Calculated properties

We ran r2SCAN meta-GGA on CaAu$_{11}$Ga (space group C2/m) and found that its unscreened Drude plasma energy is 5.29 eV, its unscreened plasma energy (minimum over polarisation directions) is 4.65 eV, its Q$_{LSP}$ (−ε′/ε″) at 633 nm is 1.1, its total solar absorptance of an opaque surface is 29 %, its visible light transmittance of a 10 nm film is 37 % and its width of the hyperbolic region is 0.00 eV.

We ran r2SCAN meta-GGA on Zr$_4$RuCu$_3$ (space group P4/mmm) and found that its unscreened Drude plasma energy is 3.93 eV, its unscreened plasma energy (minimum over polarisation directions) is 3.87 eV, its lowest volume plasmon energy E$_p$ is 13.49 eV, its Q$_{LSP}$ (−ε′/ε″) at 633 nm is 0.41, its total solar absorptance of an opaque surface is 40 % and its visible light transmittance of a 10 nm film is 32 %.

We ran r2SCAN meta-GGA on Y2Rh3Ir (space group R-3m) and found that its unscreened Drude plasma energy is 3.39 eV, its lowest volume plasmon energy E$_p$ is 9.97 eV, its Q$_{LSP}$ (−ε′/ε″) at 633 nm is 0.42, its total solar absorptance of an opaque surface is 33 %, its visible light transmittance of a 10 nm film is 17 % and its width of the hyperbolic region is 0.00 eV.

We ran r2SCAN meta-GGA on PdPtCu4 (space group F-43m) and found that its unscreened Drude plasma energy is 6.28 eV, its lowest volume plasmon energy E$_p$ is 7.32 eV, its Q$_{LSP}$ (−ε′/ε″) at 633 nm is 0.39, its total solar absorptance of an opaque surface is 34 %, its visible light transmittance of a 10 nm film is 19 % and its mean imaginary dielectric constant ε₂ due to interband transitions at wavelengths of 800 to 2500 nm is 19.

We ran r2SCAN meta-GGA on SrLaIn$_2$ (space group P4/mmm) and found that its unscreened Drude plasma energy is 3.81 eV, its unscreened plasma energy (minimum over polarisation directions) is 3.55 eV, its lowest volume plasmon energy E$_p$ is 10.30 eV, its Q$_{LSP}$ (−ε′/ε″) at 633 nm is 0.26, its total solar absorptance of an opaque surface is 40 % and its visible light transmittance of a 10 nm film is 24 %.

When Ba$_2$Zn$_2$Al$_3$ (space group C2/m) is calculated with r2SCAN meta-GGA, the unscreened Drude plasma energy is 3.31 eV, the unscreened plasma energy (minimum over polarisation directions) is 1.76 eV, the lowest volume plasmon energy E$_p$ is 10.16 eV, the total solar absorptance of an opaque surface is 46 %, the visible light transmittance of a 10 nm film is 31 % and the width of the hyperbolic region is 0.00 eV.

We ran r2SCAN meta-GGA on Cu$_2$Au$_2$Sn (space group P4/mbm) and found that its unscreened Drude plasma energy is 5.87 eV, its unscreened plasma energy (minimum over polarisation directions) is 5.47 eV, its lowest volume plasmon energy E$_p$ is 12.20 eV, its Q$_{LSP}$ (−ε′/ε″) at 633 nm is 1.0, its total solar absorptance of an opaque surface is 26 % and its visible light transmittance of a 10 nm film is 22 %.

We ran r2SCAN meta-GGA on Ni$_2$IrZn (space group Cmmm) and found that its unscreened Drude plasma energy is 4.85 eV, its unscreened plasma energy (minimum over polarisation directions) is 4.15 eV, its lowest volume plasmon energy E$_p$ is 15.71 eV, its Q$_{LSP}$ (−ε′/ε″) at 633 nm is 0.58, its total solar absorptance of an opaque surface is 31 % and its visible light transmittance of a 10 nm film is 22 %.